Computed values

With PBE0-D3(BJ)//ωB97X-D3(BJ), we obtain for the homogeneous gas reaction IrF6 + SiH3 → IrF5 + SiH3F (abstraction route) (remark: the same calculation in ωB97M-V missed its lab check on transition metals' reaction enthalpies; a ground state's spin is unsure; strong spin-orbit coupling is left out) a ΔH_r(T = 298 K) of -276.1 kJ mol⁻¹.
With ωB97M-V//r2SCAN+rVV10, we obtain for tetrakis(dimethylamido)titanium adsorbed on a full inhibitor layer of acetic acid (bound by AcOH + NH2* → C2H3O2* + NH3; 4.3 per nm²), less one molecule per cell, on amorphous Si3N4 with 4.3 NH2 and 4.3 NH per nm² (1.16 nm² cell) (remark: not checked against measurements; one patch of a glass that a learned potential made; the slab has a lower form) a non-dissociative adsorption energy (negative if bound) of -1.01 eV.
With scalar-relativistic r2SCAN, we obtain for an isolated system of one neutral chromium atom and one neutral nickel atom (projectile: Ni, target: Cr at rest, energy: lab frame, scattering: classical, potential: repulsive part, state: lowest found) (remark: not checked against measurements) a S_n at 213 eV of 322 eV Å², a S_n at 639 eV of 600 eV Å², a S_n at 2129 eV of 1090 eV Å² and a S_n at 6386 eV of 1720 eV Å².
With r2SCAN+rVV10//rev-vdW-DF2, we obtain for solid Cu4(C9H18N3)2(hmds)2 (C9H18N3 has SMILES CCN(CC)C(=[N-])N1CCCC1) (molecular crystal, space group P-1, Z = 1 in the primitive cell) (remark: the same calculation in rev-vdW-DF2 missed its lab check on differences between like compounds) a static sublimation energy without vibrational contributions of 230.8 kJ mol⁻¹ and an enthalpy of sublimation at 298 K, estimated as the static sublimation energy minus 2RT of 225.8 kJ mol⁻¹.
Calculations on the reaction Si-H* + PCl3 → Si-Cl* + PHCl2 on Si(100)-(2×1), with one H on each dimer atom (1.18 nm² cell, gas at 10 Pa) with transition-state theory on r2SCAN+rVV10 (remark: this method missed its lab check on sticking probabilities) yield a log10(net TOF / s⁻¹) at 150 °C, without competing reactions of -11.1, a log10(net TOF / s⁻¹) at 250 °C, without competing reactions of -8.9, a log10(net TOF / s⁻¹) at 350 °C, without competing reactions of -7.3 and a log10(net TOF / s⁻¹) at 450 °C, without competing reactions of -6.2.
With optB88-vdW//rev-vdW-DF2, we obtain for cyclo[C(CHCH3)CHCHCHCH] adsorbed on Ni(111) (remark: the same calculation in rev-vdW-DF2 missed its lab check) an adsorption energy ΔE_ads (exothermic negative) of -2.71 eV and an E_f (vs. CH4(g), H2(g)) of 5.51 eV.
Calculations on Si–N bond cleavage in SiH3-NHSiH3 (H-rich nitride or polysilazane model cluster) via acidic hydrolysis with aqueous H3O⁺ (associative attack at 1 molar etchant, with 3 more water molecules included explicitly) with r2SCAN-D4/SMD//B3LYP-D4 (remark: this method missed its lab check) yield a ΔG(separated reactants → reactant complex) at 25 °C of 33.4 kJ mol⁻¹, a ΔG of the adduct intermediate with respect to the separate reactants at 25 °C of 12.8 kJ mol⁻¹ and a ΔG(separated reactants → product complex) at 25 °C of -25.9 kJ mol⁻¹.
With binary-encounter-Bethe (BEB) theory on Hartree-Fock orbitals with an ωB97M-V threshold, we obtain for gaseous NHBr (name: bromohydridonitrogen) (remark: not checked against measurements) a total electron-impact ionization cross section at 12 eV of 0.196 Å², a total electron-impact ionization cross section at 15 eV of 0.940 Å², a total electron-impact ionization cross section at 20 eV of 2.29 Å², a total electron-impact ionization cross section at 30 eV of 4.11 Å², a total electron-impact ionization cross section at 50 eV of 5.57 Å² and a total electron-impact ionization cross section at 70 eV of 5.84 Å².
Calculations on the vacancy–Sn complex (Vac_O–Sn_Si) in α-quartz silicon(IV) oxide (spin state with total moment 0 μB for defect charge +2 and 1 μB for defect charge +1) with HISS (remark: it has rearranged away from the named sites; one charge is never the lowest (negative U); an unsure charge correction; other motions may carry the capture; the carrier changes its orbital on the way; one vibration describes it poorly; such barriers missed their lab check, and real ones can be far lower) yield a Marcus barrier height for electron trapping at the defect with charge +2 of 1.15 eV.
With LAK on r2SCAN geometries, we obtain for Si (Fd-3m) with Al on 1.85% of the Si sites (9.2×10²⁰ cm⁻³) (periodic array of neutral dopants, at the undoped r2SCAN lattice, no spin-orbit coupling) (remark: not checked against measurements) an energy of the lowest VBM-derived level in the doped crystal relative to the undoped VBM of -0.566 eV, a weight of the lowest split VBM level in the spectral function of 12 %, a doping-induced shift of the second-lowest VBM-derived level of 0.178 eV and a share of the valence-band-edge spectral weight in the second-lowest split level of 87 %.
With LC-ωPBE-D3(BJ)/SMD//B3LYP-D4 with no outer waters, we obtain for the aqueous conversion of [Zr(C3H4O3)(OH)2(H2O)3] (distorted pentagonal bipyramidal, singlet, ligand bound by 1 alcohol O and 1 carboxyl O) to [Zr(C3H5O3)(OH)3(H2O)] (octahedral, singlet, ligand bound by 1 alcohol OH and 1 carboxyl O, protonated at coordinated alcohol O) (balanced by liquid water; ligand, in any protonation state: L-lactate) (remark: not checked against measurements) a ΔG°(25 °C) of -20.3 kJ mol⁻¹.
With r2SCAN on HSE06 geometries, we obtain for the H–Al complex (H_i–Al_Hf) in monoclinic hafnium dioxide (charge +1, spin 1/2, about C1 symmetry, nucleus: Hf with 7 O at 2.03 to 2.20 Å, 2.2 Å from the atom with the most spin) (remark: a lower, rearranged state exists) a Voronoi spin population of the atom of -0.011 electrons.
Calculations on the gas-phase dissociative ionization e⁻ + Pb(OH) → Pb⁺ + OH + 2 e⁻ with PBE0-D3(BJ)//ωB97X-D3(BJ) (remark: not checked against measurements) yield a 0 K thermochemical limit for the reaction of 9.79 eV.
With r2SCAN+rVV10//rev-vdW-DF2, we obtain for the reaction SiH2SiH2* → 2 SiH2* on Mo/Si-terminated tetragonal MoSi2(110) (remark: not checked against measurements) a reaction energy E_rxn, non-interacting separate adsorbates of -0.37 eV.
Calculations on the IrF6* + Al* → IrF5* + AlF* step on the (111) surface of Ir with harmonic transition-state theory on r2SCAN+rVV10//rev-vdW-DF2 (remark: the same calculation in rev-vdW-DF2 missed its lab check on barriers; the barrier may be too low, as DFT didn't follow the whole path) yield a log10 of the forward rate constant in site⁻¹ s⁻¹ at 200 °C and unit coverages of 11.3, a log10 of the forward rate constant in site⁻¹ s⁻¹ at 300 °C and unit coverages of 11.5, a log10 of the forward rate constant in site⁻¹ s⁻¹ at 400 °C and unit coverages of 11.7 and a log10 k_b (s⁻¹ per site, unit coverages) at 300 °C of -17.6.
With DFT (r2SCAN), we obtain for a Ga atom (bonded to 4 O; 3.31 Å from the defect) at interstitial H (charge -1; as H on metal; nearest metals Ga at 1.6 Å, Ga at 2.1 Å, Ga at 2.9 Å, Zn at 3.1 Å and Zn at 3.2 Å) in amorphous GaZnO_x (Ga/Zn = 2/1) (remark: such values missed their lab check; a learned potential made the glass; usually not the lowest form at this charge; includes a lasting rearrangement of the glass) a C_Q (e²qQ/h) of ⁷¹Ga of 16.6 MHz and a η (EFG) of 0.41.
With PBE0-D3(BJ)/SMD//B3LYP-D4, we obtain for the solution-phase reaction H2SO4 + In(OH)2(AsH2)(H2O) → S(O)2(OH)(OIn(OH)2(H2O)) + AsH3 (solvent: water) (undissociated solutes at 1 mol L⁻¹ in pure water, no explicit solvent molecules) (remark: checked against only a few measurements) a ΔG at 25 °C of -38.0 kJ mol⁻¹.
With r2SCAN+rVV10, we obtain for one H2O molecule in amorphous SiOCN containing 11 atomic percent hydrogen (modeled as Si40O40N18C10H14) (diffusion bottleneck of a single cell, in an Si7N2O5 ring, centered 1.33 Å from the closest atom of the guest-free glass, closest contact d(H–O) = 1.40 Å) (remark: the glass is a bond-switching model; for the intact gas, which may also react with the glass) a jump length across the barrier of 6.5 Å, a largest net atomic displacement in the glass network on barrier crossing of 0.5 Å, an energy barrier for that single jump from its higher-energy side at coarser settings of 1.06 eV and a barrier height of that single hop above the lower of its two minima, at coarser numerical settings of 1.18 eV.
Calculations on gaseous SOBr2 (name: thionyl bromide) with CCSD(T)//ωB97X-D3(BJ) (remark: not checked against measurements; spin-contaminated) yield an E(neutral) − E(anion) at the anion's equilibrium geometry of 4.70 eV.
With CCSD(T)//ωB97X-D3(BJ), we obtain for the gas-phase ligand-exchange reaction Ir(CH2CHCH2)(CO)3 + AlH3 → IrH(CO)3 + AlH2(CH2CHCH2) (remark: not checked against measurements) a ΔH_r(T = 298 K) of 6.0 kJ mol⁻¹.
Calculations on the gas-phase dissociation SiMe2F(NHSiMe3) → SiMe2(NHSiMe3) + F with ωB97M-V//ωB97X-D3(BJ) (remark: not checked against measurements) yield a bond dissociation energy at 0 K of 7.01 eV.
With ωB97M-V//ωB97X-D3(BJ), we obtain for the gas-phase dissociative ionization e⁻ + Hf(NEt2)3 → Hf(NEt2)2⁺ (rearranged) + NEt2 + 2 e⁻ (remark: not checked against measurements) a 0 K thermochemical limit for the reaction of 9.04 eV.
Calculations on iPrOH adsorbed on hydroxylated anatase TiO2(001), with 4.7 terminal OH per nm² (associative (non-dissociative) adsorption at 0.78 nm⁻²) with r2SCAN+rVV10 (remark: the real surface's reconstruction is left out) yield a substrate deformation energy E_def,sub of 0.44 eV, an adsorbate distortion energy of 0.09 eV, an interaction energy of the deformed adsorbate and surface of -1.47 eV and a non-local dispersion part of the adsorption energy of -0.31 eV.
Calculations on gaseous CH3NCO (N2 bath gas at 100 Pa, reactant at 10 Pa) with unimolecular rate theory on r2SCAN-D4//PBE0-D3(BJ) (remark: the same calculation in ωB97M-V missed its lab check on main-group rates; faster routes may be missing; the fastest channel needs a change of spin, so may be far slower) yield a log10 of the upper limit to the total single-step unimolecular decomposition rate in s⁻¹ at 100 °C of -29.3, a log10 of the upper limit to the total single-step unimolecular decomposition rate in s⁻¹ at 200 °C of -19.9, a log10 of the upper limit to the total single-step unimolecular decomposition rate in s⁻¹ at 300 °C of -13.8, a log10 of the upper limit to the total single-step unimolecular decomposition rate in s⁻¹ at 400 °C of -9.6 and a temperature at which the upper bound on the total single-step unimolecular decomposition rate constant reaches 0.01 s⁻¹ of 730 °C.
With DFT (r2SCAN), we obtain for Ca on Si's site in 4H-SiC in P63mc (on the 2a site with 4 C neighbours at a mean 1.88 Å) a closest calcium–carbon distance, charge state +1 of 2.25 Å, a calcium displacement from the lattice site in the +1 charge state of 0.11 Å, a closest calcium–carbon distance, charge state 0 of 2.23 Å, a calcium displacement from the lattice site in the 0 charge state of 0.20 Å, a closest calcium–carbon distance, charge state -1 of 2.23 Å and a calcium displacement from the lattice site in the -1 charge state of 0.17 Å.
With PBEsol + Landauer transport, we obtain for the Σ3 (22-1)/(001)[1-10] asymmetric tilt grain boundary in fluorite CoSi2 (remark: the same calculation in r2SCAN missed its lab check on pure metals' clean boundaries; a lower structure may exist) a resistance–area product (RA) of 2.54 fΩ m², an average electron reflection coefficient, incident from the (22-1) grain of 67.6 %, an average electron reflection coefficient, incident from the (001) grain of 66.9 % and a ballistic Landauer conductance per unit area of 0.2651 ×10¹⁵ S/m².
Calculations on gaseous Zn(tBu) (name: (tert-butyl)zinc) with ωB97M-V//ωB97X-D3(BJ) yield a Zn 4s contribution to the hole orbital after ionisation without geometry relaxation of 41 %, a C 2p contribution to the hole orbital after ionisation without geometry relaxation of 34 %, a H 1s contribution to the hole orbital after ionisation without geometry relaxation of 8 %, a C 2s contribution to the hole orbital after ionisation without geometry relaxation of 5 %, a proportion of the orbital losing an electron on vertical ionization that is not described by the free atoms' occupied shells of 12 % and an rms radius of the hole orbital for vertical ionization of 2.1 Å.
Calculations on the reaction Zr-O + H2 → Zr-H + H-O of one molecule with one Zr-O bond in amorphous ZrO2 network (for cleavage of one 2.01 Å bond selected for a low transition-state energy, where the attacked Zr has 7 O neighbors and the departing O has 2 Zr neighbors, with an Zr–O–Zr angle of 150°) with r2SCAN+rVV10 (remark: a learned potential made the glass; other bonds change too; the attacked bond doesn't fully break) yield a ΔE_ZPE at the TS (vs. free gas + empty glass) of 0.11 eV and a zero-point vibrational energy correction to the reaction energy (isolated molecule and bare glass as reactants) of 0.25 eV.
Calculations on a freestanding 1.14-nm-thick (112)-oriented thin film of titanium trialuminide in I4/mmm, No. 139 (D022 structure, 5 atomic layers) with PBEsol on rescaled r2SCAN geometries (remark: this method missed its lab check on elements' work functions) yield a work function Φ of 4.19 eV.
Calculations on the gas-phase electron-impact dissociative ionization e + BaH2 → BaH⁺ + H + 2e with ωB97M-V//ωB97X-D3(BJ) (remark: not checked against measurements) yield a 0 K thermochemical limit for the reaction of 7.21 eV.
With rev-vdW-DF2, we obtain for dissociation of adsorbed CH2CHCHC into CHCHCHC* and H* on Si-terminated NbSi2(10-12) (remark: this method missed its lab check) a reaction barrier measured from the adsorbed reactant of 0.79 eV.
Calculations on a H interstitial (H_i) in tellurium-I (each chemical potential set to the energy per atom of the pure element) with rev-vdW-DF2 with HSE06 band edges (remark: an unsure finite-size correction; not checked against measurements) yield a formation energy with the Fermi level at midgap of 0.85 eV and an energetically most favorable charge state, Fermi level halfway between VBM and CBM of 1 e.